crystal & symmetry & system & functional & remark & result & expt. \\
\hline
vanadium niobium oxide (VNbO$_5$) & #26 & - & PBE & doubtful & hole eff. mass (directional harmonic avg.) 3.685 mₑ & - \\
TlGaTeSe & #46 & - & PBEsol & - & mean bond length at the Se site for 2-fold coordination 2.446 Å & - \\
potassium rubidium tin oxide (KRbSn$_2$O$_3$) & #166 & neutral Va$_{\mathrm{K}}$ defect, 28-atom supercell, referenced to the pure elements & LDA & - & defect formation energy 2.8 eV & - \\
4H-SiC(10$\bar{1}$0) slab & - & H-passivated thin film, t = 10.7 Å & PBE+D3(BJ) & - & ionization potential (IP) 4.9 eV & - \\
epsilon-FeSi(001) slab & - & d$_{slab}$ = 4.4 Å & HSE06 & - & highest spin magnetic moment among all atomic sites 2.755 μ_B & - \\
WTaSe$_3$Te & #156 & - & r2SCAN+rVV10 & doubtful & DOS within ~0.4 eV of E$_F$ 0.428 states/eV per atom & - \\
CdCl2 & R-3m & sheet, 5 layers & r2SCAN+D4 & - & E$_{vac}$ − E$_{CBM}$ 4.0 eV & - \\
moganite (SiO$_2$) & - & (001) surface plane, d$_{slab}$ = 13.7 Å & SevenNet-0 (machine-learned potential) & - & specific surface energy 2.0 J/m2 & SiO2 (phase not stated): mean surface energy 0.287 J/m² \\
hafnium tungsten oxide (HfWO$_4$) & #65 & (010) surface plane, d$_{slab}$ = 3.5 Å & PBEsol & - & E$_{vac}$ − E$_F$ 4.8 eV & - \\
PbCrO4 & Cmmm & (010) surface, 10.1 Å film & MACE-MPA-0 (machine-learned potential) & - & specific surface energy 0.5 J/m2 & - \\
orthorhombic RhGe(100) slab & - & d$_{slab}$ = 5.7 Å & PET-MAD-S 1.6 (machine-learned potential) & - & specific surface energy 2.0 J/m2 & - \\
SnCaZn2Hf4O12 & Immm & - & SevenNet-l3i5 (machine-learned potential) & - & E$_{form}$ -2.8 eV per atom & - \\
TiWNi$_4$ intermetallic & #12 & - & PBEsol & - & DOS within ~0.2 eV of E$_F$ 0.612 states/eV per atom & - \\
B31 NiSi(110) slab & - & d$_{slab}$ = 7.0 Å & PBEsol & - & DOS within ~0.2 eV of E$_F$ 0.398 states/eV per atom & - \\
Ge$_3$Si & #160 & Al$_{\mathrm{Ge}}$ defect (next to 4 Ge), 1/21 substitution & PET-MAD-S 1.6 (machine-learned potential) & - & substitution energy 0.0 eV & - \\
Ti4CN3 & Pm-3m & - & PET-OMAD-S (machine-learned potential) & - & G$_{VRH}$ 182.0 GPa; Young's modulus (Voigt–Reuss–Hill average) 448.9 GPa; enthalpy of mixing ΔH$_{mix}$ from the Fm$\bar{3}$m end members TiN and TiC -32.01 meV atom⁻¹; isotropic Poisson ratio (VRH) 0.233; longitudinal wave speed c$_L$ in a polycrystal 9.827 km s⁻¹; polycrystalline shear wave velocity 5.798 km s⁻¹ & - \\
LiBeP & P4/nmm & (100) surface, 3.6 Å film & PBE & - & average nearest-neighbour interatomic distance 2.208 Å; film thickness (nucleus to nucleus) 1.653 Å; shortest nearest-neighbor distance 2.108 Å & - \\
yttrium scandium indium nitride (YScInN$_3$) & #156 & - & PBEsol & without LO-TO splitting & highest Γ-point phonon frequency 587 1/cm & - \\
silver subfluoride (Ag$_2$F) & #164 & neutral Va$_{\mathrm{Ag}}$ defect, supercell of 27 atoms, under silver-rich conditions & PBEsol & - & defect formation energy 0.7 eV & - \\
FeB & Pnma & (001) surface, 7.9 Å film & PBEsol & - & net magnetization 0.8 μB per atom & - \\
wurtzite BP(10$\bar{1}$0) slab & - & d$_{slab}$ = 13.8 Å & MACE-MPA-0 (machine-learned potential) & - & specific surface energy 1.5 J/m2 & - \\
Si-I(001) slab & - & H-passivated thin film, t = 6.8 Å & r2SCAN+rVV10 & - & calculated smallest valence-to-conduction band gap at the same k-point 1.902 eV & bulk Si (Fd-3m): smallest direct gap 3.4 eV (300 K) \\
barium lanthanum tantalum oxide (Ba$_2$LaTaO$_6$) & #12 & (010) surface plane, d$_{slab}$ = 9.2 Å & HSE06@PBE & - & calculated band gap 3.6 eV & - \\
Ta9FeCoS6 & P-6 & - & revPBE & doubtful & DOS within ~0.4 eV of E$_F$ 0.527 states/eV per atom & - \\
tetragonal Pb₂CuTeO₆ & I4/m & phosphorus substitutional on oxygen (1-fold site), 1 of 30 replaced & SevenNet-l3i5 (machine-learned potential) & - & substitution energy 2.7 eV & - \\
tantalum zirconium nitride (TaZrN) & #129 & (100) surface plane, d$_{slab}$ = 6.2 Å & PBE & doubtful: it includes the strain energy of another functional's geometry & specific surface energy 2.3 J/m2 & - \\
BiSbSeTe$_2$ & #8 & - & HSE06@PBE & - & calculated band gap 0.2 eV & - \\
titanium tin sulfide (TiSn$_4$S$_{10}$) & #12 & nanosheet, 2 layers thick & PET-MAD-S 1.6+D3(BJ) (machine-learned potential) & - & energy of cleavage 0.3 J/m2 & - \\
LiAlO2 & P41212 & (001) surface, 6.3 Å film & HSE06@PBE & - & calculated band gap 5.5 eV & - \\
cinnabar-type HgTe & - & Se$_{\mathrm{Te}}$ defect, 1/12 substitution & PBEsol & - & calculated max. energy gap near E$_F$ 0.698 eV; calculated electronic gap between occupied and empty levels 0.698 eV & undoped HgTe (F-43m): band gap 0.0 eV (300 K) \\
LaSO(110) slab & #64 & d$_{slab}$ = 8.0 Å & PBE & - & ionization potential (IP) 3.6 eV & - \\
PbSi5C6 & Cm & Ga substituting for Si (site 3 of 5), 1 in 10 & RPBE & doubtful: it includes the strain energy of another functional's geometry & substitution energy 1.7 eV & - \\